Relaxed structures from a DFT study of these cases:
- MoF6 adsorbed on a full inhibitor layer of (dimethylamino)trimethylsilane (bound by SiMe3(NMe2) → SiC5H14N* + ½ H2; 2.0 per nm²) on bare Mo(110)
- the reaction MoF6 → MoF4* + F* + F* at a full inhibitor layer of (dimethylamino)trimethylsilane (bound by SiMe3(NMe2) → SiC5H14N* + ½ H2; 2.0 per nm²) on bare Mo(110)
- MoF6 adsorbed on a full inhibitor layer of (dimethylamino)trimethylsilane (bound by SiMe3(NMe2) → SiC5H14N* + ½ H2; 2.0 per nm²), less one molecule per cell, on bare Mo(110)
- the reaction MoF6 → MoF4* + F* + F* at a full inhibitor layer of (dimethylamino)trimethylsilane (bound by SiMe3(NMe2) → SiC5H14N* + ½ H2; 2.0 per nm²), less one molecule per cell, on bare Mo(110)

They can include metastable forms and reference structures, such as a clean host or a free molecule. Learned potentials proposed many of the starting structures, and made any amorphous part.

A slab (C15F6H42Mo89N3Si3), relaxed in r2SCAN+rVV10 with the first 44 atoms held:
158
Lattice="12.9631 0 0 -6.1003 11.8623 0 0 0 25" pbc="T T F"
Mo 6.482 0 6
Mo 9.15 0.539 6
Mo 11.819 1.078 6
Mo 1.525 1.618 6
Mo 4.194 2.157 6
Mo 6.863 2.696 6
Mo 9.532 3.235 6
Mo -0.762 3.774 6
Mo 1.906 4.314 6
Mo 4.575 4.853 6
Mo 7.244 5.392 6
Mo -3.05 5.931 6
Mo -0.381 6.47 6
Mo 2.288 7.01 6
Mo 4.957 7.549 6
Mo 7.625 8.088 6
Mo -2.669 8.627 6
Mo 0 9.166 6
Mo 2.669 9.706 6
Mo 5.338 10.245 6
Mo -4.957 10.784 6
Mo -2.288 11.323 6
Mo 0 0 8.223
Mo 2.669 0.539 8.223
Mo 5.338 1.078 8.223
Mo 8.007 1.618 8.223
Mo 10.676 2.157 8.223
Mo 0.381 2.696 8.223
Mo 3.05 3.235 8.223
Mo 5.719 3.774 8.223
Mo 8.388 4.314 8.223
Mo -1.906 4.853 8.223
Mo 0.763 5.392 8.223
Mo 3.431 5.931 8.223
Mo 6.1 6.47 8.223
Mo 8.769 7.01 8.223
Mo -1.525 7.549 8.223
Mo 1.144 8.088 8.223
Mo 3.813 8.627 8.223
Mo 6.482 9.166 8.223
Mo -3.813 9.706 8.223
Mo -1.144 10.245 8.223
Mo 1.525 10.784 8.223
Mo 4.194 11.323 8.223
Mo 6.479 0.006 10.422
Mo -0.753 3.79 10.447
Mo 1.942 4.279 10.444
Mo -0.389 6.47 10.443
Mo 7.613 8.089 10.432
Mo -0.018 9.176 10.447
Mo 5.326 10.231 10.45
Mo 9.153 0.54 10.462
Mo 11.809 1.081 10.456
Mo 1.531 1.612 10.456
Mo 4.202 2.126 10.466
Mo 6.888 2.721 10.47
Mo 9.556 3.27 10.476
Mo 4.58 4.831 10.468
Mo 7.262 5.41 10.48
Mo 9.916 5.914 10.471
Mo 2.3 7.011 10.475
Mo 4.952 7.54 10.47
Mo -2.71 8.616 10.464
Mo 2.67 9.708 10.46
Mo -4.977 10.798 10.455
Mo -2.298 11.31 10.465
Mo 5.33 1.066 12.548
Mo 8.008 1.622 12.542
Mo 10.738 2.196 12.567
Mo 0.387 2.632 12.608
Mo 3.016 3.178 12.64
Mo 5.702 3.758 12.585
Mo 0.813 5.362 12.554
Mo 3.442 5.972 12.644
Mo 6.083 6.426 12.555
Mo -1.549 7.54 12.6
Mo 6.478 9.196 12.594
Mo -3.862 9.65 12.559
Mo -1.105 10.301 12.563
Mo 1.484 10.768 12.569
Mo 4.127 11.374 12.632
Mo 6.84 11.853 12.553
Mo 2.682 0.508 12.727
Mo 8.702 6.948 12.748
Mo 1.126 8.135 12.66
Mo 3.824 8.622 12.689
Mo 8.471 4.312 12.758
Mo -1.803 4.922 12.759
F -2.274 9.343 14.044
F 2.056 5.732 14.36
C 1.571 2.961 14.538
C 2.643 11.35 14.474
H 0.566 2.444 14.642
H 1.66 10.798 14.613
Mo 0.003 6.495 14.683
H 6.182 9.811 14.689
H 6.184 7.986 14.785
F 1.18 8.139 14.821
H 8.525 0.472 14.926
F -1.451 4.982 14.851
C 8.781 7.056 14.913
H 9.497 2.182 15.026
H 7.09 2.361 14.996
H 1.416 3.936 15.013
H 6.315 3.959 15.079
H -3.137 7.342 15.085
N 4.307 8.885 15.12
N 2.852 0.355 15.213
N 8.426 4.002 15.167
C 5.772 8.914 15.208
H 4.963 0.614 15.304
H 8.169 7.884 15.29
H -3.99 10.232 15.319
H 4.271 6.793 15.359
H -5.229 11.495 15.43
H 4.692 2.948 15.545
C 7.14 3.351 15.468
F -1.362 7.526 15.535
H -1.689 10.794 15.452
H 10.453 3.537 15.648
H 11.663 0.101 15.657
C 9.473 3.075 15.665
C -4.216 11.219 15.727
C -1.91 11.825 15.723
Si 2.447 2.014 15.846
Si 3.596 10.431 15.784
H 2.806 7.6 15.925
C 3.884 7.677 15.877
Si 8.492 5.638 16.043
H 5.985 5.869 16.223
H 6.14 8.981 16.241
C 3.979 2.925 16.366
F 0.551 5.814 16.426
H 6.985 3.22 16.547
C 4.941 11.547 16.455
H 3.688 3.959 16.58
H 9.247 2.754 16.691
H 4.229 0.04 16.819
H -4.173 11.151 16.822
C 6.838 5.873 16.901
H 4.3 7.692 16.891
H 1.616 9.38 16.878
H 10.55 0.527 16.952
H 0.386 1.396 17.144
H -2.182 5.423 17.059
C 2.451 10.007 17.196
H 5.583 11.064 17.194
H 4.461 2.51 17.253
C 1.345 1.873 17.354
C 9.757 5.53 17.413
H 6.867 6.852 17.389
H 2.039 10.942 17.587
H 1.137 2.894 17.686
H 6.649 5.132 17.68
H -3.258 6.477 17.959
H 2.962 9.504 18.02
H 9.538 4.73 18.125
H 1.818 1.342 18.184

A slab (C15F6H42Mo89N3Si3), relaxed in r2SCAN+rVV10 with the first 44 atoms held:
158
Lattice="12.9631 0 0 -6.1003 11.8623 0 0 0 25" pbc="T T F"
Mo 6.482 0 6
Mo 9.15 0.539 6
Mo 11.819 1.078 6
Mo 1.525 1.618 6
Mo 4.194 2.157 6
Mo 6.863 2.696 6
Mo 9.532 3.235 6
Mo -0.762 3.774 6
Mo 1.906 4.314 6
Mo 4.575 4.853 6
Mo 7.244 5.392 6
Mo -3.05 5.931 6
Mo -0.381 6.47 6
Mo 2.288 7.01 6
Mo 4.957 7.549 6
Mo 7.625 8.088 6
Mo -2.669 8.627 6
Mo 0 9.166 6
Mo 2.669 9.706 6
Mo 5.338 10.245 6
Mo -4.957 10.784 6
Mo -2.288 11.323 6
Mo 0 0 8.223
Mo 2.669 0.539 8.223
Mo 5.338 1.078 8.223
Mo 8.007 1.618 8.223
Mo 10.676 2.157 8.223
Mo 0.381 2.696 8.223
Mo 3.05 3.235 8.223
Mo 5.719 3.774 8.223
Mo 8.388 4.314 8.223
Mo -1.906 4.853 8.223
Mo 0.763 5.392 8.223
Mo 3.431 5.931 8.223
Mo 6.1 6.47 8.223
Mo 8.769 7.01 8.223
Mo -1.525 7.549 8.223
Mo 1.144 8.088 8.223
Mo 3.813 8.627 8.223
Mo 6.482 9.166 8.223
Mo -3.813 9.706 8.223
Mo -1.144 10.245 8.223
Mo 1.525 10.784 8.223
Mo 4.194 11.323 8.223
Mo 6.469 0.007 10.434
Mo -0.745 3.782 10.423
Mo 4.961 7.543 10.441
Mo 7.603 8.102 10.435
Mo 9.143 0.529 10.457
Mo 11.82 1.075 10.462
Mo 1.532 1.619 10.466
Mo 4.168 2.136 10.491
Mo 6.874 2.713 10.472
Mo 9.548 3.236 10.458
Mo 1.905 4.319 10.472
Mo 4.575 4.852 10.457
Mo 7.251 5.398 10.472
Mo 9.894 5.921 10.474
Mo -0.388 6.466 10.47
Mo 2.285 7.014 10.476
Mo -2.692 8.606 10.472
Mo -0.011 9.169 10.457
Mo 2.671 9.71 10.451
Mo 5.335 10.232 10.452
Mo -4.937 10.805 10.497
Mo -2.289 11.311 10.465
Mo -1.148 10.251 12.526
Mo 5.357 1.075 12.584
Mo 8.029 1.613 12.561
Mo 10.709 2.187 12.574
Mo 0.387 2.672 12.579
Mo 3.105 3.261 12.617
Mo 5.719 3.764 12.596
Mo -1.918 4.855 12.57
Mo 3.454 5.924 12.585
Mo 6.149 6.443 12.56
Mo 8.818 6.947 12.645
Mo -1.546 7.583 12.628
Mo 1.118 8.13 12.577
Mo 6.484 9.142 12.571
Mo -3.841 9.677 12.591
Mo 1.54 10.762 12.629
Mo 4.158 11.362 12.6
Mo 6.812 11.825 12.606
Mo 0.773 5.41 12.685
Mo 3.825 8.615 12.663
Mo 2.689 0.544 12.838
Mo 8.356 4.232 12.762
C 1.89 2.339 14.36
C -2.671 6.334 14.395
H -1.982 5.424 14.54
C 2.642 11.277 14.534
H 0.903 2.87 14.56
H 2.624 3.126 14.702
H 3.73 11.572 14.659
F 0.937 5.565 14.832
H -2.037 7.111 14.883
H 0.682 8.043 14.85
H 8.237 0.251 15.044
N 3.854 8.646 15.011
H 5.975 8.756 14.967
H -0.996 11.541 15.037
H 6.686 11.549 14.96
H 9.136 2.157 15.14
N 8.459 4.162 15.128
H 4.558 6.654 15.093
H 2.789 6.818 15.147
H -2.587 9.688 15.096
H -4.339 10.024 15.113
N -3.104 11.734 15.146
H 6.835 6.867 15.18
H 6.372 4.539 15.335
H 4.53 1.31 15.421
H 6.842 2.836 15.412
H 10.426 3.352 15.362
H 5.164 10.261 15.426
C 3.727 7.252 15.492
C 5.128 9.181 15.529
H 0.062 9.566 15.485
C -3.366 10.34 15.515
C 4.349 0.245 15.602
C 9.39 3.111 15.614
C 0.873 8.842 15.59
Si 2.511 9.732 15.579
Si 1.797 1.073 15.722
C 7.131 3.848 15.711
Si 9.034 5.795 15.694
C 0.115 0.289 15.835
H 12.331 1.076 15.966
C 7.565 6.9 15.99
H 7.9 7.937 16.069
F -0.262 3.675 16.238
F 2.446 4.366 16.585
H 3.747 7.194 16.585
H 0.77 8.34 16.555
H 5.266 8.912 16.584
H -3.379 10.196 16.606
H 4.479 0.041 16.673
H 9.314 2.992 16.701
F -0.675 6.368 16.714
H 6.93 11.483 16.702
H 7.156 3.899 16.808
Mo 0.774 5.186 16.821
H 7.072 6.629 16.928
C 2.259 1.596 17.449
C 9.726 5.537 17.411
C 2.832 10.155 17.377
H 3.172 2.186 17.506
H -2.383 4.867 17.47
F 1.738 6.677 17.526
H 3.721 10.771 17.529
H -2.927 6.495 17.833
H 1.975 10.718 17.76
H 1.456 2.194 17.885
H 8.928 5.142 18.048
H 2.916 9.252 17.988
H 2.378 0.703 18.073
F 0.484 4.593 18.57

A slab (C15F6H42Mo89N3Si3), relaxed in r2SCAN+rVV10 with the first 44 atoms held:
158
Lattice="12.9631 0 0 -6.1003 11.8623 0 0 0 25" pbc="T T F"
Mo 6.482 0 6
Mo 9.15 0.539 6
Mo 11.819 1.078 6
Mo 1.525 1.618 6
Mo 4.194 2.157 6
Mo 6.863 2.696 6
Mo 9.532 3.235 6
Mo -0.762 3.774 6
Mo 1.906 4.314 6
Mo 4.575 4.853 6
Mo 7.244 5.392 6
Mo -3.05 5.931 6
Mo -0.381 6.47 6
Mo 2.288 7.01 6
Mo 4.957 7.549 6
Mo 7.625 8.088 6
Mo -2.669 8.627 6
Mo 0 9.166 6
Mo 2.669 9.706 6
Mo 5.338 10.245 6
Mo -4.957 10.784 6
Mo -2.288 11.323 6
Mo 0 0 8.223
Mo 2.669 0.539 8.223
Mo 5.338 1.078 8.223
Mo 8.007 1.618 8.223
Mo 10.676 2.157 8.223
Mo 0.381 2.696 8.223
Mo 3.05 3.235 8.223
Mo 5.719 3.774 8.223
Mo 8.388 4.314 8.223
Mo -1.906 4.853 8.223
Mo 0.763 5.392 8.223
Mo 3.431 5.931 8.223
Mo 6.1 6.47 8.223
Mo 8.769 7.01 8.223
Mo -1.525 7.549 8.223
Mo 1.144 8.088 8.223
Mo 3.813 8.627 8.223
Mo 6.482 9.166 8.223
Mo -3.813 9.706 8.223
Mo -1.144 10.245 8.223
Mo 1.525 10.784 8.223
Mo 4.194 11.323 8.223
Mo 6.467 0.014 10.429
Mo -0.743 3.779 10.418
Mo 4.957 7.545 10.442
Mo 7.613 8.111 10.431
Mo 9.137 0.535 10.47
Mo 11.818 1.069 10.457
Mo 1.53 1.611 10.462
Mo 4.163 2.136 10.483
Mo 6.878 2.722 10.483
Mo 9.547 3.249 10.471
Mo 1.901 4.313 10.475
Mo 4.571 4.847 10.453
Mo 7.259 5.399 10.489
Mo 9.896 5.913 10.465
Mo -0.386 6.459 10.46
Mo 2.287 7.005 10.478
Mo -2.681 8.615 10.461
Mo 0.003 9.176 10.451
Mo 2.672 9.717 10.458
Mo 5.335 10.24 10.454
Mo -4.936 10.8 10.5
Mo -2.287 11.308 10.462
Mo 6.14 6.459 12.536
Mo -1.503 7.598 12.549
Mo -1.122 10.265 12.525
Mo 5.356 1.057 12.563
Mo 8.025 1.645 12.554
Mo 10.706 2.164 12.574
Mo 0.375 2.663 12.575
Mo 3.087 3.242 12.609
Mo 5.695 3.775 12.588
Mo -1.937 4.847 12.594
Mo 3.429 5.907 12.599
Mo 8.786 6.959 12.636
Mo 1.129 8.125 12.572
Mo 3.837 8.597 12.639
Mo 6.491 9.14 12.584
Mo -3.827 9.661 12.599
Mo 4.162 11.355 12.636
Mo 6.808 11.808 12.609
Mo 0.741 5.393 12.693
Mo 1.573 10.765 12.653
Mo 2.69 0.526 12.834
Mo 8.407 4.337 12.877
C 1.894 2.286 14.354
C 9.705 5.593 14.408
H 0.902 2.808 14.549
H -2.154 5.421 14.612
H -3.36 6.724 14.561
C 2.744 11.033 14.597
H 2.61 3.077 14.719
H 0.608 7.918 14.734
H 3.839 11.282 14.73
H 7.294 1.698 14.779
H 5.577 3.348 14.812
F 0.835 5.476 14.84
H 4.397 6.347 14.759
H 2.643 6.63 15.036
H 5.961 8.275 15.017
N 3.847 8.372 14.991
H 6.674 11.448 14.96
H -2.593 9.629 15.1
H -4.347 9.955 15.118
H -1.008 11.485 15.063
N -3.117 11.676 15.147
H 2.269 11.852 15.143
N 7.644 3.733 15.153
H 8.983 2.1 15.278
H 5.975 5.02 15.334
C 3.646 6.952 15.314
H 4.512 1.249 15.447
C 7.93 2.326 15.443
H 0.102 9.494 15.351
H 5.29 9.861 15.447
C 6.233 3.974 15.464
C 0.839 8.7 15.488
C -3.375 10.279 15.516
C 4.329 0.185 15.622
C 5.146 8.788 15.557
Si 2.536 9.474 15.584
Si 1.775 1.013 15.715
C 0.098 0.212 15.822
H 12.305 0.992 15.938
Si 8.809 4.905 15.887
H 7.322 6.884 15.984
F -0.155 3.437 16.243
H 3.781 6.735 16.38
H 0.638 8.193 16.434
H 7.659 2.048 16.473
H 5.981 3.668 16.49
F 2.411 4.325 16.618
H 5.218 8.521 16.62
H -3.386 10.136 16.606
H 10.534 3.286 16.68
F -0.927 6.037 16.712
C 7.868 6.283 16.714
H 6.924 11.423 16.702
H -1.657 11.839 16.694
Mo 0.683 5.064 16.815
C 9.823 3.978 17.133
H 8.599 6.935 17.202
C 2.236 1.525 17.446
C 2.819 9.812 17.405
H 3.142 2.125 17.504
H 7.17 5.934 17.479
F 1.56 6.632 17.454
H 3.716 10.405 17.597
H 10.403 4.683 17.729
H 9.172 3.419 17.812
H 1.964 10.375 17.792
H 1.428 2.109 17.89
H 2.872 8.883 17.979
H 2.371 0.627 18.059
F 0.435 4.503 18.584

A slab (C15F6H42Mo89N3Si3, net moment 1.7 μB), relaxed in r2SCAN+rVV10 with the first 44 atoms held:
158
Lattice="12.9631 0 0 -6.1003 11.8623 0 0 0 25" pbc="T T F"
Mo 6.482 0 6
Mo 9.15 0.539 6
Mo 11.819 1.078 6
Mo 1.525 1.618 6
Mo 4.194 2.157 6
Mo 6.863 2.696 6
Mo 9.532 3.235 6
Mo -0.762 3.774 6
Mo 1.906 4.314 6
Mo 4.575 4.853 6
Mo 7.244 5.392 6
Mo -3.05 5.931 6
Mo -0.381 6.47 6
Mo 2.288 7.01 6
Mo 4.957 7.549 6
Mo 7.625 8.088 6
Mo -2.669 8.627 6
Mo 0 9.166 6
Mo 2.669 9.706 6
Mo 5.338 10.245 6
Mo -4.957 10.784 6
Mo -2.288 11.323 6
Mo 0 0 8.223
Mo 2.669 0.539 8.223
Mo 5.338 1.078 8.223
Mo 8.007 1.618 8.223
Mo 10.676 2.157 8.223
Mo 0.381 2.696 8.223
Mo 3.05 3.235 8.223
Mo 5.719 3.774 8.223
Mo 8.388 4.314 8.223
Mo -1.906 4.853 8.223
Mo 0.763 5.392 8.223
Mo 3.431 5.931 8.223
Mo 6.1 6.47 8.223
Mo 8.769 7.01 8.223
Mo -1.525 7.549 8.223
Mo 1.144 8.088 8.223
Mo 3.813 8.627 8.223
Mo 6.482 9.166 8.223
Mo -3.813 9.706 8.223
Mo -1.144 10.245 8.223
Mo 1.525 10.784 8.223
Mo 4.194 11.323 8.223
Mo 6.468 0.008 10.433
Mo -0.744 3.783 10.42
Mo 4.96 7.54 10.441
Mo 7.603 8.102 10.434
Mo 9.142 0.528 10.457
Mo 11.819 1.075 10.463
Mo 1.531 1.619 10.467
Mo 4.169 2.136 10.489
Mo 6.875 2.713 10.472
Mo 9.55 3.234 10.459
Mo 1.906 4.319 10.471
Mo 4.576 4.852 10.457
Mo 7.253 5.398 10.471
Mo 9.894 5.921 10.474
Mo -0.386 6.469 10.468
Mo 2.285 7.011 10.478
Mo -2.693 8.607 10.472
Mo -0.012 9.17 10.454
Mo 2.669 9.708 10.452
Mo 5.335 10.233 10.451
Mo -4.937 10.806 10.499
Mo -2.289 11.311 10.466
Mo -1.151 10.257 12.524
Mo 5.356 1.077 12.583
Mo 8.028 1.612 12.559
Mo 10.709 2.187 12.574
Mo 0.386 2.677 12.576
Mo 3.109 3.261 12.614
Mo 5.724 3.762 12.596
Mo -1.916 4.858 12.566
Mo 3.453 5.923 12.591
Mo 6.154 6.441 12.56
Mo 8.819 6.947 12.646
Mo -1.548 7.584 12.624
Mo 1.115 8.14 12.586
Mo 6.485 9.137 12.57
Mo -3.845 9.676 12.594
Mo 1.537 10.764 12.63
Mo 4.156 11.355 12.602
Mo 6.805 11.824 12.609
Mo 0.77 5.4 12.69
Mo 3.837 8.616 12.655
Mo 2.689 0.546 12.836
Mo 8.36 4.227 12.762
C 1.886 2.335 14.344
C -2.663 6.336 14.389
H -1.963 5.436 14.537
C 2.637 11.238 14.538
H 0.902 2.869 14.562
H 2.618 3.116 14.702
H 0.612 7.973 14.701
H 3.732 11.495 14.672
F 0.947 5.534 14.771
H -2.035 7.115 14.883
H 6.651 11.555 14.94
N 3.841 8.598 14.988
H 5.96 8.729 14.997
H -1.02 11.491 15.049
H 8.256 0.21 15.071
H 9.211 2.154 15.109
N 8.493 4.146 15.121
H 4.564 6.61 15.061
H 2.786 6.754 15.051
H -2.634 9.673 15.057
H -4.384 10.031 15.093
N -3.125 11.725 15.133
H 6.848 6.84 15.161
H 6.401 4.491 15.345
H 4.533 1.273 15.416
H 6.898 2.795 15.417
H 10.479 3.371 15.36
C 3.71 7.191 15.435
C 0.861 8.726 15.48
H 0.026 9.429 15.508
Si 2.472 9.659 15.536
H 5.128 10.214 15.475
C -3.403 10.331 15.489
C 4.33 0.214 15.602
C 9.445 3.107 15.597
C 5.098 9.131 15.55
Si 1.778 1.074 15.714
C 7.173 3.812 15.714
Si 9.052 5.784 15.695
C 0.097 0.285 15.818
H 12.323 1.077 15.972
C 7.569 6.873 15.98
H 7.893 7.913 16.072
F -0.223 3.536 16.229
H 0.838 8.123 16.394
F 2.531 4.411 16.487
H 3.675 7.104 16.525
F -0.651 6.298 16.627
H 5.209 8.838 16.602
H -3.406 10.172 16.577
H 4.444 0.015 16.675
H 9.366 2.971 16.682
H 6.921 11.467 16.675
H 7.206 3.862 16.81
Mo 0.8 5.105 16.839
H 7.065 6.59 16.91
C 2.251 1.601 17.433
C 9.751 5.535 17.407
C 2.711 10.032 17.355
H 3.153 2.211 17.473
H -2.361 4.86 17.459
F 1.74 6.665 17.543
H 3.587 10.648 17.563
H 1.834 10.577 17.718
H -2.886 6.493 17.816
H 1.441 2.186 17.874
H 2.772 9.106 17.934
H 2.397 0.715 18.059
H 8.956 5.153 18.055
F 0.53 4.481 18.58

A slab (C15F6H42Mo89N3Si3, net moment 1.1 μB), relaxed in r2SCAN+rVV10 with the first 44 atoms held:
158
Lattice="12.9631 0 0 -6.1003 11.8623 0 0 0 25" pbc="T T F"
Mo 6.482 0 6
Mo 9.15 0.539 6
Mo 11.819 1.078 6
Mo 1.525 1.618 6
Mo 4.194 2.157 6
Mo 6.863 2.696 6
Mo 9.532 3.235 6
Mo -0.762 3.774 6
Mo 1.906 4.314 6
Mo 4.575 4.853 6
Mo 7.244 5.392 6
Mo -3.05 5.931 6
Mo -0.381 6.47 6
Mo 2.288 7.01 6
Mo 4.957 7.549 6
Mo 7.625 8.088 6
Mo -2.669 8.627 6
Mo 0 9.166 6
Mo 2.669 9.706 6
Mo 5.338 10.245 6
Mo -4.957 10.784 6
Mo -2.288 11.323 6
Mo 0 0 8.223
Mo 2.669 0.539 8.223
Mo 5.338 1.078 8.223
Mo 8.007 1.618 8.223
Mo 10.676 2.157 8.223
Mo 0.381 2.696 8.223
Mo 3.05 3.235 8.223
Mo 5.719 3.774 8.223
Mo 8.388 4.314 8.223
Mo -1.906 4.853 8.223
Mo 0.763 5.392 8.223
Mo 3.431 5.931 8.223
Mo 6.1 6.47 8.223
Mo 8.769 7.01 8.223
Mo -1.525 7.549 8.223
Mo 1.144 8.088 8.223
Mo 3.813 8.627 8.223
Mo 6.482 9.166 8.223
Mo -3.813 9.706 8.223
Mo -1.144 10.245 8.223
Mo 1.525 10.784 8.223
Mo 4.194 11.323 8.223
Mo 6.479 0.006 10.421
Mo -0.755 3.79 10.448
Mo 1.94 4.28 10.446
Mo -0.388 6.469 10.444
Mo 7.613 8.089 10.433
Mo -0.016 9.174 10.446
Mo 9.154 0.541 10.462
Mo 11.809 1.08 10.455
Mo 1.53 1.612 10.454
Mo 4.201 2.126 10.468
Mo 6.888 2.722 10.471
Mo 9.556 3.271 10.477
Mo 4.581 4.831 10.47
Mo 7.262 5.411 10.482
Mo 9.916 5.915 10.47
Mo 2.302 7.011 10.471
Mo 4.951 7.54 10.471
Mo -2.709 8.613 10.464
Mo 2.67 9.708 10.459
Mo 5.327 10.23 10.451
Mo -4.976 10.796 10.455
Mo -2.299 11.309 10.464
Mo 5.328 1.065 12.547
Mo 8.006 1.622 12.543
Mo 10.734 2.192 12.563
Mo 0.385 2.634 12.605
Mo 3.013 3.179 12.64
Mo 5.699 3.757 12.586
Mo 0.816 5.372 12.553
Mo 3.443 5.969 12.647
Mo 6.084 6.428 12.555
Mo -1.565 7.539 12.596
Mo 6.481 9.196 12.594
Mo -3.864 9.649 12.561
Mo -1.103 10.301 12.56
Mo 1.485 10.772 12.564
Mo 4.131 11.373 12.633
Mo 6.842 11.852 12.553
Mo 2.681 0.505 12.726
Mo 1.129 8.136 12.652
Mo 3.82 8.62 12.688
Mo 8.467 4.309 12.757
Mo -1.79 4.926 12.769
Mo 8.699 6.946 12.755
F -2.258 9.324 14.038
F 2.062 5.705 14.366
C 1.541 2.951 14.542
C 2.641 11.345 14.474
H 0.55 2.407 14.64
H 1.656 10.797 14.609
Mo 0.01 6.471 14.729
H 6.174 9.791 14.695
H 6.168 7.967 14.792
F 1.169 8.148 14.806
H 8.526 0.466 14.927
F -1.424 4.944 14.876
C 8.752 7.041 14.919
H 9.493 2.174 15.019
H 7.082 2.345 14.985
H 1.363 3.92 15.02
H 6.304 3.941 15.077
H -3.164 7.327 15.085
N 4.294 8.873 15.119
N 2.852 0.361 15.207
N 8.413 3.988 15.167
C 5.759 8.896 15.212
H 4.961 0.639 15.294
H 8.14 7.868 15.296
H -3.975 10.232 15.309
H 4.251 6.78 15.357
H -1.675 10.812 15.435
H -5.222 11.486 15.432
H 4.662 2.987 15.533
C 7.13 3.332 15.462
F -1.388 7.497 15.542
H 11.661 0.079 15.663
C 9.463 3.064 15.663
H 10.441 3.53 15.651
C -4.206 11.216 15.722
C -1.904 11.84 15.711
Si 2.435 2.016 15.846
Si 3.586 10.419 15.785
H 2.786 7.59 15.919
C 3.864 7.664 15.873
Si 8.471 5.622 16.049
H 5.962 5.841 16.23
H 6.122 8.963 16.247
C 3.957 2.944 16.361
H 6.973 3.194 16.541
F 0.597 5.905 16.495
C 4.934 11.529 16.459
H 3.651 3.971 16.588
H 9.236 2.736 16.686
H 4.238 0.049 16.808
H -4.156 11.143 16.817
C 6.816 5.847 16.908
H 4.277 7.678 16.889
H 1.599 9.376 16.868
H 10.547 0.512 16.954
H -2.201 5.415 17.059
H 0.387 1.372 17.154
H 4.454 2.528 17.24
C 2.435 9.996 17.193
H 5.572 11.043 17.201
C 1.343 1.857 17.359
C 9.738 5.515 17.416
H 6.842 6.825 17.398
H 2.028 10.933 17.587
H 1.128 2.875 17.699
H 6.632 5.103 17.685
H -3.28 6.459 17.966
H 2.94 9.486 18.016
H 9.525 4.711 18.125
H 1.827 1.328 18.184
